Simulation summary

1. NaCd2InS4 in I-42m: HSE06 a-axis lattice constant 6.066 Å, c-axis lattice parameter 11.36 Å, theoretical density 3.902 g/cm3, average nearest-neighbour interatomic distance 2.521 Å, smallest interatomic separation 2.467 Å
2. Mo4Ti(10-11) slab in R-3m, thickness t = 11.0 Å: r2SCAN+rVV10 density of states N(E) averaged over approximately E_F ± 0.2 eV 0.765 states/eV per atom
3. Li2O in P42/mnm, (001) surface, 18.4 Å film: HSE06 average nearest-neighbour interatomic distance 1.855 Å, film thickness measured between the outermost atomic centers 16.63 Å, smallest interatomic separation 1.742 Å
4. PtPdNi2, (11-20) film, about 8 Å thick: GGA-PBEsol total magnetic moment per atom 0.6 μB/atom